DFT results

DFT (r2SCAN) gives the (010) Zn₅O₄F₂ surface (space group Cm) an E_vac − E_VBM of 6.03 eV. DFT (r2SCAN) predicts that the (100) calcium molybdenum oxide surface (space group I4₁/amd) has an E_vac − E_VBM of 7.89 eV. DFT (r2SCAN) predicts that the (110) zinc orthosilicate-II surface has an E_vac − E_VBM of 7.94 eV. DFT (r2SCAN) gives the (100) Tl₂ZnO₄ surface (space group Fd3̄m) an E_vac − E_VBM of 5.91 eV. DFT (r2SCAN) gives the (001) Na₂Sr₄(O₂)₅ surface (space group P1̄) an E_vac − E_VBM of 3.06 eV. r2SCAN+rVV10 predicts that the (101̄) CsAgZrS₃ surface (space group P2₁/m) has an E_vac − E_VBM of 2.12 eV. DFT (r2SCAN) gives the (111) surface of NaSb3O8 (space group P21/c) an E_vac − E_VBM of 6.72 eV. DFT (r2SCAN) predicts that the (100) surface of AgInSiSe4 (space group I-4) has an E_vac − E_VBM of 6.09 eV. r2SCAN+U gives the (100) Cu₃Ge₂Ta₂O₁₂ surface (space group Pn3̄) an E_vac − E_VBM of 7.81 eV. DFT (r2SCAN) predicts that the (010) surface of Zn2SnSiN4 (space group Pmn21) has an E_vac − E_VBM of 5.39 eV. r2SCAN+rVV10 gives the (130) BaCuInS₃ surface (space group Cmcm) an E_vac − E_VBM of 4.24 eV. DFT (r2SCAN) predicts that the (301̄) LaSc₃Se₆ surface (space group P2₁/m) has an E_vac − E_VBM of 5.95 eV. DFT (r2SCAN) gives the (001) B₂SO₆ surface (space group P2₁/c) an E_vac − E_VBM of 8.49 eV. DFT (r2SCAN) gives the (001) CsScO₂ surface (space group P4/nmm) an E_vac − E_VBM of 2.99 eV. r2SCAN+rVV10 predicts that the (0001) KPa₃O₈ surface (space group R3̄m) has an E_vac − E_VBM of 1.65 eV. r2SCAN+rVV10 gives the (100) SnP₂N₄ surface (space group Cmm2) an E_vac − E_VBM of 5.79 eV. r2SCAN+rVV10 predicts that the (0001) Mg₃SiPo surface (space group R3̄m) has an E_vac − E_VBM of 5.02 eV. DFT (r2SCAN) predicts that the (101) surface of keatite (SiO2) (space group P43212) has an E_vac − E_VBM of 6.98 eV. When SiO2 (amorphous) is measured, the ionisation energy is 9.4 eV. DFT (r2SCAN) predicts that the (001) Rb₆Cu₃MnTa₂Se₄S₈ surface (space group Fddd) has an E_vac − E_VBM of 4.40 eV. DFT (r2SCAN) gives the (100) sulvanite-type copper tantalum selenide surface an E_vac − E_VBM of 4.68 eV. r2SCAN+rVV10 gives the (001) surface of beta-GeS2 (space group P21/c) an E_vac − E_VBM of 6.73 eV. DFT (r2SCAN) gives the (101) Mg₄CdO₅ surface (space group C2/m) an E_vac − E_VBM of 5.17 eV. r2SCAN+rVV10 predicts that the (101̄0) Cd₆Te₅S surface (space group P31m) has an E_vac − E_VBM of 5.68 eV. r2SCAN+U+rVV10 predicts that the (001) Tl₂La₂Ti₃O₁₀ surface (space group I4/mmm) has an E_vac − E_VBM of 4.91 eV.